First-principles data

## β-Si3N4(0001) slab terminated by 6.0 NH2 and 6.0 NH per square nanometer of surface, Cl atom (in Cl2HSi; bonded to Si; one of 2 alike) of the adsorbed product of the step N-H* + SiHCl3 → N-SiHCl2* + HCl, θ = 0.67 nm⁻²
HSE06 ΔSCF on r2SCAN+rVV10 geometries results
remark: its lab check passed, but had no case like this; the product may have lower forms
Cl 2p3/2 core-electron binding energy (CEBE) from the adsorbate-free substrate's vacuum level on a scale anchored to one measured line: 204.22 eV

## bare Mo(110) slab, Cl atom (bonded to Ta, and to 2 Mo of the surface; one of 2 alike) of intact adsorbed TaCl5, θ = 0.89 nm⁻²
PBEsol ΔSCF on r2SCAN+rVV10 geometries results
remark: its lab check passed, but had no case like this; at best metastable, as a reacted form is lower
Cl 2p3/2 core-level binding energy (CLBE, Fermi-level reference, aligned to one measured peak): 199.23 eV

## (2×1)-reconstructed Si(100) surface with each dimer atom capped by one Cl, surface Cl atom (bonded to In of the adsorbate; 2.6 Å above the adsorbate-free surface's top heavy atom) beside reacted InMe3 (split into C2H6ClIn (with Cl from the slab, with no bond to the surface) and CH3 (on Si)), θ = 0.85 nm⁻²
HSE06 ΔSCF on r2SCAN+rVV10 geometries results
remark: its lab check passed, but had no case like this; other products may be lower
Cl 2p3/2 core-electron binding energy (CEBE) from the adsorbate-free substrate's vacuum level on a scale anchored to one measured line: 203.22 eV

## α-cristobalite SiO2(101) surface with 4.9 single silanol groups per nm², Cl atom (in CH3AlCl; bonded to Al; accepting an H bond from O) of the adsorbed product of the step O-H* + AlMe2Cl → O-AlMeCl* + CH4, θ = 0.61 nm⁻²
PBEsol ΔSCF on r2SCAN+rVV10 geometries results
remark: its lab check passed, but had no case like this; the product may have lower forms
Cl 2p3/2 core-electron binding energy (CEBE) from the adsorbate-free substrate's vacuum level on a scale anchored to one measured line: 204.88 eV

## pristine surface of amorphous InGaZnO4, Cl atom (in BCl2; bonded to B) of reacted BCl3 (split into BCl2 (on O and Zn) and Cl (on Ga)), θ = 0.86 nm⁻²
PBEsol ΔSCF on r2SCAN+rVV10 geometries results
remark: its lab check passed, but had no case like this; one small patch, and a learned potential made the glass; other products may be lower
Cl 2p3/2 core-electron binding energy (CEBE) from the adsorbate-free substrate's vacuum level on a scale anchored to one measured line: 205.82 eV

## Ru(0001), with a quarter layer of O in hcp hollows (2×2), Cl atom (bonded to Mo, and to Ru of the surface; one of 2 alike) of intact adsorbed MoO2Cl2, coverage 0.99 per nm²
PBEsol ΔSCF on r2SCAN+rVV10 geometries results
remark: its lab check passed, but had no case like this; at best metastable, as a reacted form is lower
Cl 2p3/2 core-level binding energy (CLBE, Fermi-level reference, aligned to one measured peak): 198.44 eV

## gaseous phosphorus trichloride (PCl3), Cl atom (bonded to P; one of 3 alike), in the isolated-molecule limit
r2SCAN ΔSCF on r2SCAN+rVV10 geometries results
EB(Cl 2p3/2) (E_vac = 0, calibrated to one experimental line): 206.39 eV
Cl 2p3/2 core-electron binding energy shift (ΔCEBE) relative to Cl bound to H in an isolated HCl molecule: -1.00 eV
Cl 2p3/2 CLS in the initial-state approximation, relative to Cl bonded to H in isolated HCl molecules: 0.46 eV
screening contribution to the Cl 2p3/2 binding energy shift with respect to Cl bound to H in gaseous HCl: -1.46 eV

## hydroxylated (-111) surface of monoclinic HfO2 with 2.3 terminal and 2.3 bridging OH groups per nm², Cl atom (in Cl5Si2; bonded to Si, and to Hf of the surface; one of 2 alike) of reacted Si2Cl6 (split into Cl5Si2 (on Hf and O) and Cl (on Hf)), θ = 0.76 nm⁻²
PBEsol ΔSCF on r2SCAN+rVV10 geometries results
remark: its lab check passed, but had no case like this; other products may be lower
Cl 2p3/2 core-electron binding energy (CEBE) from the adsorbate-free substrate's vacuum level on a scale anchored to one measured line: 204.80 eV

## bare Rh(111), Cl atom (bonded to 3 Rh of the surface) of reacted AlCl3 (split into AlCl2 (on Rh) and Cl (on Rh)), coverage 1.01 per nm²
PBEsol ΔSCF on r2SCAN+rVV10 geometries results
remark: its lab check passed, but had no case like this; other products may be lower
Cl 2p3/2 core-level binding energy (CLBE, Fermi-level reference, aligned to one measured peak): 198.87 eV

## hydroxylated α-Al2O3(0001), with 15.3 bridging OH per nm², Cl atom (in Cl2HHfO; bonded to Hf; accepting an H bond from O; Cl-Hf 2.46 Å) of the adsorbed product of the step O-HfCl3* + H2O → O-HfCl2(OH)* + HCl (earlier: HfCl4 binds at O-H and loses Cl as HCl), coverage 0.73 per nm²
PBEsol ΔSCF on r2SCAN+rVV10 geometries results
remark: its lab check passed, but had no case like this; the product may have lower forms
Cl 2p3/2 core-electron binding energy (CEBE) from the adsorbate-free substrate's vacuum level on a scale anchored to one measured line: 202.60 eV

## RuAl(110) (clean surface), Cl atom (in Cl2Si; bonded to Si; one of 2 alike) of reacted Si2Cl6 (split into Cl3Si2 (on Ru) and 3 × Cl (on Al and Ru)), θ = 1.00 nm⁻²
RPBE ΔSCF on r2SCAN+rVV10 geometries results
remark: its lab check passed, but had no case like this; other products may be lower
Cl 2p3/2 core-level binding energy (CLBE, Fermi-level reference, aligned to one measured peak): 198.75 eV

## bare Co(0001) slab, Cl atom (in Cl2Si; bonded to Si, and to Co of the surface) of reacted SiHCl3 (split into Cl2Si (on Co), H (on Co) and Cl (on Co)), θ = 1.19 nm⁻²
r2SCAN ΔSCF on r2SCAN+rVV10 geometries results
remark: its lab check passed, but had no case like this; other products may be lower
Cl 2p3/2 core-level binding energy (CLBE, Fermi-level reference, aligned to one measured peak): 198.82 eV

## NiAl(110) (clean surface), Cl atom (bonded to B) of intact adsorbed BCl3, θ = 1.08 nm⁻²
PBEsol ΔSCF on r2SCAN+rVV10 geometries results
remark: its lab check passed, but had no case like this
Cl 2p3/2 core-level binding energy (CLBE, Fermi-level reference, aligned to one measured peak): 198.85 eV

## pristine (010) facet of Pnma NiSi (smallest lattice constant b), Cl atom (in Cl2HSi; bonded to Si, and to Ni of the surface) of reacted SiHCl3 (split into Cl2HSi (on Ni and Si) and Cl (on Si)), θ = 0.89 nm⁻²
RPBE ΔSCF on r2SCAN+rVV10 geometries results
remark: its lab check passed, but had no case like this; the thin slab distorts; the surface is metastable, as it has a lower form; other products may be lower
Cl 2p3/2 core-level binding energy (CLBE, Fermi-level reference, aligned to one measured peak): 199.57 eV

## bare Cu(111) slab, Cl atom (bonded to 3 Cu of the surface; one of 3 alike) of reacted SbCl3 (split into Sb (on Cu) and 3 × Cl (on Cu)), θ = 1.14 nm⁻²
RPBE ΔSCF on r2SCAN+rVV10 geometries results
remark: its lab check passed, but had no case like this; other products may be lower
Cl 2p3/2 core-level binding energy (CLBE, Fermi-level reference, aligned to one measured peak): 198.39 eV

## bare W(110) slab, Cl atom (bonded to 3 W of the surface) of the adsorbed product of the step MoCl5 → MoCl4* + Cl*, θ = 0.88 nm⁻²
r2SCAN ΔSCF on r2SCAN+rVV10 geometries results
remark: its lab check passed, but had no case like this; the product may have lower forms
Cl 2p3/2 core-level binding energy (CLBE, Fermi-level reference, aligned to one measured peak): 199.51 eV

## bare CoSi2(111), ending in a Si-Co-Si trilayer, Cl atom (bonded to Mo, and to Si of the surface) of intact adsorbed MoO2Cl2, coverage 0.91 per nm²
PBEsol ΔSCF on r2SCAN+rVV10 geometries results
remark: its lab check passed, but had no case like this; partly dissociated, with a bond stretched by over 18%
Cl 2p3/2 core-level binding energy (CLBE, Fermi-level reference, aligned to one measured peak): 198.47 eV

## bare Ge(100) in the p(2×2) buckled-dimer reconstruction, Cl atom (in Cl3Hf; bonded to Hf; Cl-Hf 2.30 Å) of the adsorbed product of the step HfCl4 → HfCl3* + Cl*, θ = 0.78 nm⁻²
r2SCAN ΔSCF on r2SCAN+rVV10 geometries results
remark: its lab check passed, but had no case like this; the product may have lower forms; less sure, as electrons probably drifted into a level that the hole pulls down
Cl 2p3/2 core-electron binding energy (CEBE) from the adsorbate-free substrate's vacuum level on a scale anchored to one measured line: 204.32 eV